Calculated properties

| Crystal | Symmetry | Method | Result |
|---|---|---|---|
| orthorhombic Cu3TaTe2S2 | Cmm2, #35 | DFT (r2SCAN) | hole mass (along a) 0.39 m_e; hole mass (along b) 0.76 m_e; hole mass (along c) 0.77 m_e |
| orthorhombic C6H9IO4 | P212121, #19 | r2SCAN+rVV10 | electrons per atom (filled shells, I 5p) 5.0; band centre from the valence band top (filled shells, I 5p) -0.92 eV |